Calculated properties

[dielectric-dependent PBE0] amorphous Si0.8B0.2O1.9 on GaN (remark: a learned potential made the glass): theoretical band-gap energy of the gate insulator = 10.1 eV
[r2SCAN+rVV10 with HSE06 band edges] YSe(100) [Fm-3m]/InGaSb2(001) [P-4m2] [zincblende (100)] stack (remark: this method failed a lab check: a barrier's change between two metals on one substrate): n-type Schottky barrier = -0.250 eV, p-type Schottky barrier = 0.363 eV
[r2SCAN+rVV10 with HSE06 band edges] V3Sn(110) [Pm-3n]/CdSe(11-20) [P6_3mc] stack (remark: this method failed a lab check: a barrier's change between two metals on one substrate): n-type Schottky barrier = -0.343 eV, p-type Schottky barrier = 1.80 eV
[r2SCAN+rVV10] BN(100) [F-43m] with a SrZrO3(101) [Pnma] overlayer: work per unit area to separate the interface into two free surfaces = 2.87 J m⁻², shortest interfacial contact distance = 1.39 angstrom, interface dipole barrier = -1.38 eV
[r2SCAN+rVV10] Dy2O3(110) [Ia-3] with a ScPt(110) [Pm-3m] overlayer (remark: this method failed a lab check: work of separation): work per unit area to separate the interface into two free surfaces = 1.60 J m⁻²
[r2SCAN+rVV10 with HSE06 band edges] Tl2PtCl6(111) [Fm-3m]/Si(111) [Fd-3m]: Ev(Tl2PtCl6) - Ev(Si) = -0.939 eV, Ec(Tl2PtCl6) - Ec(Si) = 0.506 eV
[r2SCAN+rVV10] film of Pb(001) on LaOBr(001): equilibrium interfacial distance d0 = 3.61 angstrom
[r2SCAN+rVV10] BaTiO3(100) [P4mm] with a Gd3BiO3(100) [C2/m] overlayer: work per unit area to separate the interface into two free surfaces = 1.76 J m⁻², shortest interfacial contact distance = 1.89 angstrom, interface dipole barrier = -0.747 eV
[r2SCAN+rVV10 with HSE06 band edges] TaBO4(100) [I4_1/amd]/ScF3(110) [Pm-3m]: Ev(TaBO4) - Ev(ScF3) = 2.46 eV, Ec(TaBO4) - Ec(ScF3) = -1.04 eV
[r2SCAN+rVV10 with HSE06 band edges] Au(110) [Fm-3m]/SrF2(110) [Fm-3m] stack (remark: this method failed a lab check: a barrier's change between two metals on one substrate): n-type Schottky barrier = 3.94 eV, p-type Schottky barrier = 5.13 eV
[r2SCAN+rVV10] Cmc21 MoP2(021) on R3m Sb2TeSe2(0001): shortest interfacial contact distance = 2.76 angstrom
[r2SCAN+rVV10] I4/mmm Ca4As2O(001) on Fd-3m Si(110), fit 3: work per unit area to separate the interface into two free surfaces = 0.952 J m⁻², shortest interfacial contact distance = 2.57 angstrom, interface dipole barrier = -2.78 eV